Calculated properties

1. TiSi$_2$ deposited by thermal ALD (Ti(C$_6$H$_6$)$_2$ pulse, then SiCl$_4$ pulse, then H$_2$ pulse) on Si/Ti-terminated C54-TiSi$_2$(131) (axes a < b < c), doses: 10 Pa for 2 s then 100 Pa for 10 s then 100 Pa for 10 s, with 5 s purges: a mean-field microkinetic model on optB88-vdW//rev-vdW-DF2 (worse than guessing on published processes) (remark: this model missed its lab check; the model has no sink for the precursor's carbon, so any that stays limits growth; no growth of TiSi2, with solid SiC favoured; that may be false, as this functional puts deposition too far uphill; the lack of growth may be false, as a ligand can't leave in the model) net growth per cycle (GPC) of Si at 100 °C 0.00 atoms/nm², net growth per cycle (GPC) of Ti at 100 °C 0.00 atoms/nm²
2. thermal atomic layer deposition of ZrSi$_2$ on Si-terminated ZrSi$_2$(021) (cell setting c < a < b) using Zr(N(CH$_3$)$_2$)4 followed by SiH$_3$CH$_3$, doses: 10 Pa for 2 s then 100 Pa for 10 s, with 5 s purges: a mean-field microkinetic model on rev-vdW-DF2 (worse than guessing on published processes) (remark: this model missed its lab check; growth from the precursor alone may be false; the model has no sink for the precursor's carbon, so any that stays limits growth; saturation is unsure, as dense layers rebuild the surface; no growth of ZrSi2, with solid C favoured; that may be false, as this functional puts deposition too far uphill) net growth per cycle (GPC) of Si at 100 °C 0.00 atoms/nm², net growth per cycle (GPC) of Zr at 100 °C 0.00 atoms/nm²